Simulation summary

Crystal & System & Theory & Remark & Result \\
\hline
CH3CH2CH3 adsorbed on Al-terminated Ni2Al3(10-11) & - & rev-vdW-DF2 & - & C-C bond length within the adsorbate 1.52 Å \\
the reaction SiH2Cl2* → SiH2Cl* + Cl* on Si-terminated NbSi2(10-12) precovered with 3.9 N(CH3)2 per nm² & 1.53 nm² cell & optB88-vdW//rev-vdW-DF2 & the same calculation in rev-vdW-DF2 missed its lab check on clean surfaces' barriers; the surface itself rearranges; the barrier may be far too high, as the path may not begin at the reactant's lowest pose; the layer rearranges into a higher form than its reference, and a lower one may exist; getting through the layer probably has a higher barrier; the saddle is mainly another motion than the bond's breaking; further bonds break past the saddle & reverse activation barrier from the separately adsorbed products 1.36 eV \\